{"compound": "CuZnSe2", "space_group": "#160", "method": "DFT-PBEsol", "E_form [eV atom⁻¹]": -0.37}
{"compound": "Ca3Hg3Sb4", "space_group": "#220", "method": "DFT (r2SCAN)", "E_form [eV atom⁻¹]": -0.61}
{"compound": "TlScZr2Se6", "space_group": "#148", "method": "r2SCAN+rVV10", "E_form [eV atom⁻¹]": -1.50}
{"compound": "Mg4RhCu", "space_group": "#97", "method": "DFT (r2SCAN)", "E_form [eV atom⁻¹]": -0.28}
{"compound": "K7Pd6Se12I", "space_group": "#160", "method": "hybrid DFT (HSE06)", "E_form [eV atom⁻¹]": -0.84}
{"compound": "Bi2O3", "space_group": "#15", "method": "r2SCAN+rVV10", "E_form [eV atom⁻¹]": -1.32, "lab value": "Bi2O3 (P21/c): formation enthalpy -570.7 kJ/mol (298 K)"}
{"compound": "LiCaPbInSe4", "space_group": "#74", "method": "DFT (r2SCAN)", "E_form [eV atom⁻¹]": -1.19}
{"compound": "RbRhTe2", "space_group": "#194", "method": "r2SCAN+rVV10", "E_form [eV atom⁻¹]": -0.72}
{"compound": "CdZnInOF5", "space_group": "#33", "method": "r2SCAN+rVV10", "E_form [eV atom⁻¹]": -2.45}
{"compound": "BePO2N", "space_group": "#9", "method": "DFT (r2SCAN)", "E_form [eV atom⁻¹]": -2.00}
{"compound": "NiPtRh2O6", "space_group": "#146", "method": "r2SCAN+U", "E_form [eV atom⁻¹]": -0.94}
{"compound": "Li12Ca2La2Te3", "space_group": "#166", "method": "DFT (r2SCAN)", "E_form [eV atom⁻¹]": -0.54}
{"compound": "TlGdTi2O6", "space_group": "#36", "method": "DFT (r2SCAN)", "E_form [eV atom⁻¹]": -3.02}
{"compound": "Dy2LuPbB", "space_group": "#123", "method": "DFT (r2SCAN)", "E_form [eV atom⁻¹]": -0.54}
{"compound": "ScMnCo2Si2", "space_group": "#11", "method": "DFT (r2SCAN)", "E_form [eV atom⁻¹]": -0.60}
{"compound": "Pd3Bi2", "space_group": "#187", "method": "DFT (LDA)", "E_form [eV atom⁻¹]": -0.20}
{"compound": "SrCdO2", "space_group": "#62", "method": "DFT (r2SCAN)", "E_form [eV atom⁻¹]": -2.12}
{"compound": "CuAg2Zn3", "space_group": "#164", "method": "DFT (r2SCAN)", "E_form [eV atom⁻¹]": -0.02}
{"compound": "ZnSnO2F2", "space_group": "#47", "method": "DFT (r2SCAN)", "E_form [eV atom⁻¹]": -2.17}
{"compound": "NdN", "space_group": "#186", "method": "DFT (LDA)", "E_form [eV atom⁻¹]": -1.51, "lab value": "NdN (NaCl type, Fm-3m): formation enthalpy -73 kcal/mol"}
{"compound": "CsCuO", "space_group": "#63", "method": "r2SCAN+U", "E_form [eV atom⁻¹]": -1.13}
{"compound": "MgAs2Cl2", "space_group": "#166", "method": "HSE06+D3", "E_form [eV atom⁻¹]": -1.23}
{"compound": "Sr6Sn2NH", "space_group": "Fm-3m", "method": "DFT (r2SCAN)", "E_form [eV atom⁻¹]": -0.82}
{"compound": "pyrochlore La2Ti2O7", "method": "hybrid DFT (HSE06)", "E_form [eV atom⁻¹]": -3.43}